| compound | symmetry | system | functional | remark | result |
|---|---|---|---|---|---|
| a-InGaZnO4 at a low density of 4.75 g/cm³ | - | O atom (bonded to 3 In at 2.07 to 2.08 Å), melt-quench model no. 5, without defects | LAK on r²SCAN geometries | such values missed their lab check; a learned potential made the glass | ¹⁷O quadrupolar coupling constant C_Q 3.19 MHz |
| α-quartz SiO2 | P3221 | Sn on Si's site next to interstitial H, charge -1, atom: O with 1 H at 0.99 Å and 1 Si at 1.58 Å, 1.0 Å from the defect | PBEsol ΔSCF on r²SCAN geometries | such values missed their lab check | O 1s core-level shift relative to the perfect crystal -1.99 eV |